{"formula": "clean (110) surface of tungsten in comparison with amorphous SiO2 bearing 4.1 OH per square nanometer", "case": "initial uptake of (cyclopentadienyl)tris(dimethylamido)hafnium after the inhibitor thiophene (100 Pa; a layer with a one-molecule gap in each cell wherever it stays), gas-phase precursor at a pressure of 10 Pa", "xc": "transition-state theory on rev-vdW-DF2//r2SCAN+rVV10 (no better than guessing on published processes)", "remark": "this method missed its lab check on sticking probabilities; first steps on ideal surfaces, not a film's selectivity; one patch of a glass that a learned potential made; the slab has a lower form; this approach missed its lab check on selectivity; uptake on W(110) is rough", "log10 of the ratio of the uptake rate on W(110) to that on SiO2 at 150 °C": -0.9, "log10 of the ratio of the uptake rate on W(110) to that on SiO2 at 250 °C": -2.8, "log10 of the ratio of the uptake rate on W(110) to that on SiO2 at 350 °C": -4.0}